First-principles data

Ta₂V₂C₃ [C2/m], interstitial boron atom by DFT (r2SCAN) => single-atom boron binding energy in the host -0.61 eV, ΔV on adding one B atom 4.8 Å³, total magnetic moment of the cell with one extra B atom relative to the pristine cell 0.00 Bohr magnetons
Ba₂FeUO₆ [Fm3̄m], interstitial boron atom by r2SCAN+U => single-atom boron binding energy in the host 0.41 eV, ΔV on adding one B atom 27.9 Å³, total magnetic moment of the cell with one extra B atom relative to the pristine cell -3 Bohr magnetons
Ti2GeSi3 [C2221], interstitial B by DFT (r2SCAN) => single-atom boron binding energy in the host -0.96 eV, ΔV on adding one B atom 5.2 Å³, total magnetic moment of the cell with one extra B atom relative to the pristine cell 0.00 Bohr magnetons
Fe₃Al₂Si₃ [P1̄], interstitial boron atom by DFT (r2SCAN) => single-atom boron binding energy in the host -2.04 eV, ΔV on adding one B atom 8.8 Å³, total magnetic moment of the cell with one extra B atom relative to the pristine cell 3 Bohr magnetons
Fe5Ga [Cmmm], interstitial B by DFT (r2SCAN) => single-atom boron binding energy in the host -0.74 eV, ΔV on adding one B atom 8.1 Å³, total magnetic moment of the cell with one extra B atom relative to the pristine cell -1.63 Bohr magnetons
Ni₅Ge₃ [C2/c], interstitial boron atom by DFT (r2SCAN) => single-atom boron binding energy in the host -1.14 eV, ΔV on adding one B atom 11.0 Å³, total magnetic moment of the cell with one extra B atom relative to the pristine cell 0.00 Bohr magnetons
Hf₅O₂N₅ [C2/m], interstitial boron atom by DFT (r2SCAN) => single-atom boron binding energy in the host -1.32 eV, ΔV on adding one B atom 3.0 Å³, total magnetic moment of the cell with one extra B atom relative to the pristine cell 0.00 Bohr magnetons
La₂MgNbO₆ [P2₁/c], interstitial boron atom by DFT (r2SCAN) (remark: with one O atom pushed out of its site) => single-atom boron binding energy in the host -2.98 eV, ΔV on adding one B atom 12.8 Å³